DFT results

When Cr(C3H4N2)(H2O)5³⁺ (aq) (octahedral, quartet, ligand bound by 1 ring N, protonated at ring N; ligand, in any protonation state: imidazole) is calculated with B3LYP-D4/C-PCM with no outer waters, the internuclear distance between the most positively charged H and the O bonded to it is 0.974 Å, the vibrational ZPE is 527.9 kJ/mol and the coordination number of Cr is 6.
When [Fe(C3H4N2)(OH)(H2O)4]+ in aqueous media (octahedral, quintet, ligand bound by 1 ring N, protonated at ring N; ligand, in any protonation state: imidazole) is calculated with B3LYP-D4/C-PCM with no outer waters, the internuclear distance between the most positively charged H and the O bonded to it is 0.971 Å, the vibrational ZPE is 475.2 kJ/mol and the coordination number of Fe is 6.
We ran B3LYP-D4/C-PCM with no outer waters on [In(C2F3O2)(H2O)5]²⁺(aq) (octahedral, singlet, ligand bound by 1 carboxyl O; ligand, in any protonation state: trifluoroacetate) and found that its internuclear distance between the most positively charged H and the O bonded to it is 0.974 Å, its vibrational ZPE is 400.7 kJ/mol and its coordination number of In is 6.
We ran B3LYP-D4/C-PCM with no outer waters on [Fe(C3H5O3)(H2O)4]²⁺(aq) (octahedral, sextet, ligand bound by 1 alcohol O and 1 carboxyl O, protonated at carboxyl O; ligand, in any protonation state: L-lactate) and found that its internuclear distance between the most positively charged H and the O bonded to it is 0.973 Å, its vibrational ZPE is 480.3 kJ/mol and its coordination number of Fe is 6.
We ran B3LYP-D4/C-PCM with no outer waters on the [HfF(OH)5]²⁻ dianion in the aqueous phase (octahedral, spin multiplicity 1) and found that its internuclear distance between the most positively charged H and the O bonded to it is 0.967 Å, its vibrational ZPE is 159.3 kJ/mol and its coordination number of Hf is 6.
We ran B3LYP-D4/C-PCM with no outer waters on aqueous-phase [Zr(C3H2O4)(OH)3(H2O)]− (distorted octahedral, singlet, ligand bound by 2 carboxyl O; ligand, in any protonation state: malonate) and found that its internuclear distance between the most positively charged H and the O bonded to it is 0.970 Å, its vibrational ZPE is 299.6 kJ/mol and its coordination number of Zr is 6.
We ran B3LYP-D4/C-PCM with no outer waters on the [Ni(C10H12N2O8)(H2O)]²⁻ dianion in the aqueous phase (octahedral, triplet, ligand bound by 2 amine N and 3 carboxyl O; ligand, in any protonation state: ethylenediaminetetraacetate) (remark: a species may have a lower form) and found that its internuclear distance between the most positively charged H and the O bonded to it is 0.969 Å, its vibrational ZPE is 690.5 kJ/mol and its coordination number of Ni is 6.
We ran B3LYP-D4/C-PCM with no outer waters on C4H5O5⁻(aq) (singlet, closed by a hydrogen bond from an acidic OH to another of its oxygens, protonated at alcohol O and carboxyl O; ligand, in any protonation state: L-malate) and found that its internuclear distance between the most positively charged H and the O bonded to it is 0.978 Å and its vibrational ZPE is 253.5 kJ/mol.
We ran B3LYP-D4/C-PCM with no outer waters on aqueous-phase [In(C4H4O6)(OH)(H2O)2] (distorted octahedral, singlet, ligand bound by 1 alcohol OH and 2 carboxyl O, protonated at alcohol O and coordinated alcohol O; ligand, in any protonation state: L-tartrate) and found that its internuclear distance between the most positively charged H and the O bonded to it is 0.973 Å, its vibrational ZPE is 403.8 kJ/mol and its coordination number of In is 6.
When [BiCl2(H2O)6]+ in aqueous media (dodecahedral, S = 0) is calculated with B3LYP-D4/C-PCM with no outer waters, the internuclear distance between the most positively charged H and the O bonded to it is 0.972 Å, the vibrational ZPE is 381.4 kJ/mol and the coordination number of Bi is 8.
When aqueous-phase [Pd(OH)4(H2O)2] (octahedral, spin multiplicity 1) is calculated with B3LYP-D4/C-PCM with no outer waters, the internuclear distance between the most positively charged H and the O bonded to it is 0.974 Å, the vibrational ZPE is 273.0 kJ/mol and the coordination number of Pd is 6.
When [Hg(C3H4N2)(H2O)5]²⁺(aq) (distorted octahedral, singlet, ligand bound by 1 ring N, protonated at ring N; ligand, in any protonation state: imidazole) is calculated with B3LYP-D4/C-PCM with no outer waters, the internuclear distance between the most positively charged H and the O bonded to it is 0.973 Å, the vibrational ZPE is 501.9 kJ/mol and the coordination number of Hg is 6.
When aqueous [Mn(CH2N5)(H2O)5]⁺ (octahedral, sextet, ligand bound by 1 ring N; ligand, in any protonation state: 5-aminotetrazolate) is calculated with B3LYP-D4/C-PCM with no outer waters, the internuclear distance between the most positively charged H and the O bonded to it is 0.971 Å, the vibrational ZPE is 456.3 kJ/mol and the coordination number of Mn is 6.
We ran B3LYP-D4/C-PCM with no outer waters on [Mo(NO3)(H2O)5]²⁺(aq) (octahedral, quartet, ligand bound by 1 O; ligand, in any protonation state: nitrate) and found that its internuclear distance between the most positively charged H and the O bonded to it is 0.974 Å, its vibrational ZPE is 369.8 kJ/mol and its coordination number of Mo is 6.
When aqueous [Zn(C2H7O7P2)(H2O)4]⁺ (octahedral, singlet, ligand bound by 2 phosphoryl O, protonated at alcohol O and phosphoryl O ×3; ligand, in any protonation state: 1-hydroxyethane-1,1-diphosphonate) is calculated with B3LYP-D4/C-PCM with no outer waters, the internuclear distance between the most positively charged H and the O bonded to it is 0.976 Å, the vibrational ZPE is 572.0 kJ/mol and the coordination number of Zn is 6.
We ran B3LYP-D4/C-PCM with no outer waters on aqueous-phase [NbOF(OH)3(H2O)]− (six-coordinate, distorted octahedral, singlet spin state) and found that its internuclear distance between the most positively charged H and the O bonded to it is 0.970 Å, its vibrational ZPE is 173.6 kJ/mol and its coordination number of Nb is 6.